{"formula": "Zr2IrP", "sg": "P21/m", "case": "(010) surface, 3.8 Å film", "xc": "PBEsol", "density of states within about 0.2 eV of the Fermi energy [states/eV per atom]": 0.832}
{"formula": "Sn₂Zn₂Ca", "sg": "P4/nmm", "case": "neutral Zn monovacancy (V(Zn)) (5-fold site), 30-atom host supercell", "xc": "PBEsol", "density of states within about 0.4 eV of the Fermi energy [states/eV per atom]": 0.279}
{"formula": "L12 Ir₃Ti(111)", "sg": "Pm3̄m", "case": "slab thickness = 11.1 Å", "xc": "r2SCAN", "avg. NN distance r_NN [Å]": 2.653, "film thickness measured between the outermost atomic centers [Å]": 8.765, "shortest interatomic distance [Å]": 2.633}
{"formula": "Zr2Si", "sg": "I4/mcm", "xc": "MVS", "density of states within about 0.4 eV of the Fermi energy [states/eV per atom]": 0.470}
{"formula": "Ga₄In₃AsSb₆", "sg": "P1", "case": "neutral In monovacancy (V(In)) (site 2 of 3), supercell size: 28 atoms, reference: pure elements", "xc": "HSE06", "remark": "doubtful: it includes the strain energy of another functional's geometry", "formation enthalpy [eV]": 3.2}
{"formula": "Sn₃Pt₂", "sg": "P6₃/mmc", "case": "Rh replacing Pt (Rh(Pt)), 25% Rh substitution", "xc": "MS-PBEl", "density of states within about 0.4 eV of the Fermi energy [states/eV per atom]": 0.318}
{"formula": "Ga₃NiRh₂Hf₃", "sg": "P6̄2m", "xc": "PBEsol", "compression modulus [GPa]": 170}
{"formula": "Ni₂Co₄FeHf₂", "sg": "C2", "xc": "MACE-MPA-0 (machine-learned potential)", "mean atomic volume [A^3/atom]": 13}